DFT results

Calculations on RuF5 adsorbed on the Ru(0001) surface with rev-vdW-DF2 yield a shortest adsorbate-surface Ru-Ru bond length of 2.53 Å, a shortest F–Ru bond length between adsorbate and surface of 2.10 Å and a longest intra-adsorbate Ru-F bond length of 2.07 Å.